1. AlN, substitutional Cd impurity at the Al site (Cd_Al), charge 0, spin 1/2, about C3v symmetry, nucleus: Al with 4 N at 1.87 to 1.90 Å, 1.9 Å from the atom with the most spin, mean of 3 alike: PBEsol on HSE06 geometries (remark: the isotropic part lacks core polarization) isotropic hyperfine parameter a for ²⁷Al -14.5 MHz, b(²⁷Al) = (A_∥ − A_iso)/2 0.44 MHz